Computed values

Calculations on Ba3Rh7Zn2 [R-3m] with r2SCAN yield a ⟨q$_{Bader}$⟩(Ba) of 1.14 e, a ⟨q$_{Bader}$⟩(Rh) of -0.56 e and a ⟨q$_{Bader}$⟩(Zn) of 0.26 e.
Calculations on TiF$_{3}$ [C2/c, monoclinic] with r2SCAN+U yield a single-crystal elastic constant C46 of -16.8 GPa.
Calculations on Ca$_{3}$In$_{2}$Sb$_{4}$ [Pnnm, orthorhombic] with HSE06 yield a calculated bandgap of 0.42 eV.
With r2SCAN+rVV10, we obtain for Bi$_{2}$SnS$_{4}$ [Pnma, orthorhombic] an energy separation between the two highest valence bands of 0.00 eV.